Task: estimate the r2SCAN meta-GGA result for InRh3 (Pm-3m).
Answer: calculated bandgap energy 0.00 eV

Task: estimate the GW (G0W0 from r2SCAN) result for kesterite-type SnZnCu2S4 (+3% uniaxial deformation along [001], cell otherwise fixed).
Answer: calculated bandgap energy 0.77 eV

Task: estimate the r2SCAN+SOC result for HfZrV2Ge2 (I4mm) (on the lattice of HfZrNb2Ge2).
Answer: calculated bandgap energy 0.00 eV

Q: What does DFT-LDA give for CuInS2 (P-4m2) (on the lattice of CuInSe2)?
A: The calculated bandgap energy is 0.00 eV.
In experiments on unstrained CuInS2 (chalcopyrite, I-42d), the band gap is 1.43 eV.

Q: What does rSCAN give for ScNi5 (F-43m)?
A: The calculated bandgap energy is 0.00 eV.

Q: What does HSE06 hybrid DFT give for Ra2NaO6Br (Fm-3m) (-0.5% (001) biaxial strain)?
A: The calculated bandgap energy is 2.85 eV.

Q: What does r2SCAN meta-GGA give for GaIn2NaI4 (P2/m) (+1.5% uniaxial deformation along [001], cell otherwise fixed)?
A: The calculated bandgap energy is 1.63 eV.

Task: estimate the HSE06 hybrid DFT result for GaP (P63/mmc) (pressurized to 2 GPa).
Answer: calculated bandgap energy 0.00 eV
When GaP (phase not stated) at ambient pressure is measured, the band gap is 2.34 eV (0 K value listed with Varshni parameters).

Task: estimate the r2SCAN-L result for Zr4Si2CN (P-3m1).
Answer: calculated bandgap energy 0.00 eV

Task: estimate the HSE06 hybrid DFT result for V2SrBaO7 (C2).
Answer: calculated bandgap energy 4.93 eV

Q: What does r2SCAN+SOC give for Ba2Fe2OS2F2 (I4/mmm)?
A: The calculated bandgap energy is 0.00 eV.

Q: What does HSE06 hybrid DFT give for Mg3ZnSe2Te2 (Amm2)?
A: The calculated bandgap energy is 2.36 eV.

Q: What does HSE06 hybrid DFT give for TiGe3N4O2 (P1)?
A: The calculated bandgap energy is 4.43 eV.

Task: estimate the GW (G0W0 from HSE06) result for HgSnCs2Br6 (R-3) (+2.4% (0001) biaxial strain).
Answer: calculated bandgap energy 1.42 eV

Q: What does HSE06 hybrid DFT give for Hf4SiC2S (P-6m2)?
A: The calculated bandgap energy is 0.00 eV.

Q: What does HLE16 give for CuPt-ordered Ga0.5Al0.5As (biaxially strained by +1.5% in the (0001) plane, cell otherwise fixed)?
A: The calculated bandgap energy is 0.95 eV.

Q: What does DD-RSH-CAM+SOC give for ordered Mg0.4Cd0.4Hg0.2Te (R3m) (pressurized to 3 GPa)?
A: The calculated bandgap energy is 1.55 eV.

Task: estimate the r2SCAN+rVV10 result for AlTe (C2/m).
Answer: calculated bandgap energy 0.00 eV

Task: estimate the HSE06 hybrid DFT result for InSc2Mg (Pmmm).
Answer: calculated bandgap energy 0.00 eV

Q: What does MS-B86bl give for WLuMgCaO6 (Cm) (remark: doubtful: the cell isn't fully relaxed)?
A: The calculated bandgap energy is 0.00 eV.

Q: What does HSE06 hybrid DFT give for ordered In0.25Ga0.75Sb (Pmm2)?
A: The calculated bandgap energy is 0.51 eV.
Experiment gives In0.25Ga0.75Sb (alloy, F-43m) a band gap of 0.5 eV (polycrystal, 300 K, electrical and optical).

Q: What does HSE06 hybrid DFT give for baddeleyite-type HfO2 (+3% strain applied along the [001] axis)?
A: The calculated bandgap energy is 5.77 eV.
In experiments on unstrained HfO2 (monoclinic, P21/c), the band gap is 5.8 eV.

Q: What does HSE12 give for MgPt5 (P4/mmm)?
A: The calculated bandgap energy is 0.00 eV.

Q: What does HSE06 hybrid DFT give for Mo2WTaSi8 (Pmmm)?
A: The calculated bandgap energy is 0.00 eV.

Q: What does DFT-LDA give for ZnMg2As2 (P3m1) (-2.25% (0001) biaxial strain)?
A: The calculated bandgap energy is 0.39 eV.

Task: estimate the BEEF-vdW result for Heusler InPd2Sc (in the unit cell of TiPd2In).
Answer: calculated bandgap energy 0.00 eV

Task: estimate the HSE06 hybrid DFT result for Al2InSb3 (Imm2).
Answer: calculated bandgap energy 1.55 eV

Q: What does mBJ give for ordered Cd0.6Zn0.4S (I-4m2)?
A: The calculated bandgap energy is 2.88 eV.

Q: What does HSE06 hybrid DFT give for Co2TbB2 (I4/mmm) (remark: not the ground state)?
A: The calculated bandgap energy is 0.00 eV.

Q: What does HSE06 hybrid DFT give for AlZrHf2 (P4/mmm)?
A: The calculated bandgap energy is 0.00 eV.

Q: What does rSCAN give for Na2H2I3Br (Fmm2)?
A: The calculated bandgap energy is 3.73 eV.

Task: estimate the WC result for AgPdNb4 (Cmmm).
Answer: calculated bandgap energy 0.00 eV